First-principles data

- wurtzite GaP, +3% shear strain between [1-100] and [0001]: EV93 electron effective mass m* 0.21 m0; vs observed: GaP (F-43m): electron mass = 0.254 m_e (n-type, cyclotron mass, B along [100], pulsed-field cyclotron resonance)
- AgO2Y (P63/mmc): r2SCAN electron effective mass m* 0.62 m0
- Mg2CdZnS4 (P3m1): PBEsol electron effective mass m* 0.21 m0
- CO (Pnma): LDA electron effective mass m* 1.72 m0
- CdO8P2Ti (C2/m): PBEsol (remark: doubtful) electron effective mass m* 2.23 m0
- K2TiBr6 (I4/m): HSE06 (remark: doubtful) electron effective mass m* 2.27 m0
- CsH8Pd2Rb3 (P-4): PBEsol electron effective mass m* 1.03 m0
- C4Ga4Si (P63mc), -0.75% biaxial strain in the (0001) plane: PBEsol electron effective mass m* 0.37 m0
- Mg4SSe3 (Amm2), +2.4% biaxial strain in the (001) plane: GLLB-SC electron effective mass m* 0.26 m0
- defect chalcopyrite CdAl2S4 (I-4): GLLB-SC electron effective mass m* 0.30 m0
- C48H20I4 (P-1): OFR2 (remark: doubtful) electron effective mass m* 3.11 m0
- HgMg3Se2Te2 (R3m): AK13 electron effective mass m* 0.28 m0
- BCuS2 (P21): r2SCAN electron effective mass m* 0.84 m0
- C20H16Br2 (P-1), +1.5% biaxial strain in the (001) plane: HSE06+D3 electron effective mass m* 1.82 m0
- CO2 (R-3c), at 1 GPa: HSE06+D3 electron effective mass m* 0.70 m0
- rhombohedral BiFeO3 (R3c), +1.8% shear strain between [0001] and [11-20]: r2SCAN electron effective mass m* 3.75 m0
- Cd5S5SeSn (Cm): r2SCAN electron effective mass m* 0.37 m0
- At2Ca (P-3m1), +3% biaxial strain in the (0001) plane: rev-vdW-DF2 electron effective mass m* 0.20 m0
- Ti2Au2AlTl (P-4m2): PBEsol (remark: doubtful) electron effective mass m* 0.58 m0
- GeS2 (I-42d), +1% biaxial strain in the (100) plane: GLLB-SC (remark: doubtful) electron effective mass m* 1.01 m0
- In3Ga2AlP6 (Pm): r2SCAN electron effective mass m* 0.13 m0
- ordered AlP0.4Sb0.6 (Imm2): PBEsol electron effective mass m* 0.35 m0
- Cu2O4ScY (P-3m1), -3.6% biaxial strain in the (0001) plane, other dimensions held: r2SCAN electron effective mass m* 0.86 m0
- BiF6In (P3): r2SCAN electron effective mass m* 0.86 m0
- C30H18 (P21/c): MS1 (remark: doubtful) electron effective mass m* 2.67 m0
- Au2GaInS4 (P2221): MGGAC electron effective mass m* 0.11 m0
- MoS3SeW, ultrathin sheet, -2% uniaxial strain in its plane, at right angles to a shortest lattice vector: HSE06 electron effective mass m* 0.40 m0
- SnSiO4 (P312): r2SCAN electron effective mass m* 0.62 m0
- Cd5ZnSSe5 (P3m1), -3% biaxial strain in the (0001) plane: GLLB-SC electron effective mass m* 0.11 m0
- MoO8V2 (Cmm2), +0.75% uniaxial strain along [100]: PBEsol+U electron effective mass m* 0.91 m0
- HfK2PbSe4 (P2/m): PBEsol (remark: doubtful) electron effective mass m* 0.51 m0
- cubic GaN: LDA electron effective mass m* 0.16 m0; vs observed: electron mass = 0.15 m_e (zincblende)